DFT results

## isolated Ga atom on unsupported graphene with a carbon divacancy
RPBE on r2SCAN+rVV10 geometries results
remark: the same calculation in r2SCAN+rVV10 missed its lab check
−ΔE_ads at the most stable site, relative to the free atom: 2.91 eV
ΔE_TS for atom permeation, referenced to the gas-phase atom: -0.93 eV
relative energy of the deepest site (zero: adatom on pristine sheet): -2.43 eV
energy of the penetration transition state referenced to the adatom on the pristine sheet: -0.45 eV